crystal	symmetry	system	theory	remark	result
ordered Cd0.8Zn0.2O	R3m	n-type carriers	HSE06 + SOC	-	thermopower at 600 K for a doping level of 1e+18 cm⁻³ -363 μV K⁻¹; thermopower at 600 K for a doping level of 1e+19 cm⁻³ -179 μV K⁻¹; thermopower at 600 K for a doping level of 1e+20 cm⁻³ -59 μV K⁻¹
cubic antiperovskite Sr3BiN	-	n-type carriers	HSE06 + SOC	-	thermopower at 600 K for a doping level of 1e+18 cm⁻³ -491 μV K⁻¹; thermopower at 600 K for a doping level of 1e+19 cm⁻³ -305 μV K⁻¹; thermopower at 600 K for a doping level of 1e+20 cm⁻³ -137 μV K⁻¹
Ba6ZrO8	Fm-3m	n-type carriers	HSE06 + SOC	-	thermopower at 600 K for a doping level of 1e+18 cm⁻³ -600 μV K⁻¹; thermopower at 600 K for a doping level of 1e+19 cm⁻³ -405 μV K⁻¹; thermopower at 600 K for a doping level of 1e+20 cm⁻³ -233 μV K⁻¹; thermopower at 600 K for a doping level of 1e+21 cm⁻³ -106 μV K⁻¹
ordered ZnSnSb0.5As1.5	C2	n-type carriers	HSE06 + SOC	-	thermopower at 600 K for a doping level of 1e+18 cm⁻³ -214 μV K⁻¹; thermopower at 600 K for a doping level of 1e+19 cm⁻³ -114 μV K⁻¹; thermopower at 600 K for a doping level of 1e+20 cm⁻³ -98 μV K⁻¹
LaY2In3Te6	C2/m	n-type carriers	r2SCAN + SOC	The undoped crystal's own electrons and holes change the coefficient by 10 μV/K or more up to 10¹⁸ per cm³ at 300 K, up to 10²⁰ at 600 K and up to 10²⁰ at 900 K, and the second set's often at heavier doping and lower temperature too. Those values, of which some even have their sign reversed, hang on the gap, and on giving electrons and holes the same relaxation time. r2SCAN usually makes a gap too narrow. HSE06 gives these bands a gap of 0.28 eV	thermopower at 600 K for a doping level of 1e+18 cm⁻³ 47 μV K⁻¹; thermopower at 600 K for a doping level of 1e+19 cm⁻³ -114 μV K⁻¹; thermopower at 600 K for a doping level of 1e+20 cm⁻³ -269 μV K⁻¹; thermopower at 600 K for a doping level of 1e+21 cm⁻³ -101 μV K⁻¹
Sr5Te4Se	I4/mmm	electrons	HSE06 + SOC	-	thermopower at 600 K for a doping level of 1e+18 cm⁻³ -566 μV K⁻¹; thermopower at 600 K for a doping level of 1e+19 cm⁻³ -368 μV K⁻¹; thermopower at 600 K for a doping level of 1e+20 cm⁻³ -182 μV K⁻¹; thermopower at 600 K for a doping level of 1e+21 cm⁻³ -54 μV K⁻¹
Sr6CaSn(BO3)6	R-3	electrons	HSE06 + SOC	-	thermopower at 600 K for a doping level of 1e+18 cm⁻³ -526 μV K⁻¹; thermopower at 600 K for a doping level of 1e+19 cm⁻³ -330 μV K⁻¹; thermopower at 600 K for a doping level of 1e+20 cm⁻³ -149 μV K⁻¹; thermopower at 600 K for a doping level of 1e+21 cm⁻³ -31 μV K⁻¹
CuGaS2	Pmn2_1	hole transport	r2SCAN + SOC	The undoped crystal's own electrons and holes change the coefficient by 10 μV/K or more up to 10¹⁹ per cm³ at 300 K, up to 10²⁰ at 600 K and up to 10²⁰ at 900 K, and the second set's often at heavier doping and lower temperature too. Those values, of which some even have their sign reversed, hang on the gap, and on giving electrons and holes the same relaxation time. r2SCAN can close a real gap. HSE06 gives these bands a gap of 0.73 eV	thermopower at 600 K for a doping level of 1e+18 cm⁻³ -26 μV K⁻¹; thermopower at 600 K for a doping level of 1e+19 cm⁻³ 22 μV K⁻¹; thermopower at 600 K for a doping level of 1e+20 cm⁻³ 165 μV K⁻¹; thermopower at 600 K for a doping level of 1e+21 cm⁻³ 42 μV K⁻¹